At the r2SCAN level, orthorhombic B4Mo3Nb3 (space group Amm2, No. 38) shows an Im ε_inter at ħω = 0.5 eV of 66, an Im ε_inter at ħω = 0.75 eV of 57, an Im ε_inter at ħω = 1 eV of 42, an Im ε_inter at ħω = 1.25 eV of 33, an Im ε_inter at ħω = 1.5 eV of 30 and an Im ε_inter at ħω = 2 eV of 25.
According to r2SCAN, orthorhombic CaGaIrZn (space group Cmc21, No. 36) has an Im ε_inter at ħω = 0.5 eV of 60, an Im ε_inter at ħω = 0.75 eV of 48, an Im ε_inter at ħω = 1 eV of 31, an Im ε_inter at ħω = 1.25 eV of 24, an Im ε_inter at ħω = 1.5 eV of 23 and an Im ε_inter at ħω = 2 eV of 20.
According to r2SCAN+U, orthorhombic Co2F8LiNi (space group Cmmm, No. 65) has an Im ε_inter at ħω = 3 eV of 0.38 and an Im ε_inter at ħω = 5 eV of 0.68.
According to r2SCAN, tetragonal Au5In4Sn (space group I4/m, No. 87) has an Im ε_inter at ħω = 0.5 eV of 106, an Im ε_inter at ħω = 0.75 eV of 49, an Im ε_inter at ħω = 1 eV of 28, an Im ε_inter at ħω = 1.25 eV of 24, an Im ε_inter at ħω = 1.5 eV of 31 and an Im ε_inter at ħω = 2 eV of 19.